DFT results

Crystal	Space group	System	Theory	Result
Cd2ZnSeTe2	Imm2	+1% biaxial strain in the (100) plane	DFT-LDA	hole mass (harmonic mean over directions) 0.114 m_e; energy relative to the unstrained cell 1.580 meV/atom; mean in-plane stress, positive in tension 0.855 GPa
Ge2Si3C3Sn2	R3m	-	rVV10	density of states within about 0.2 eV of the Fermi level 0.167 states/eV per atom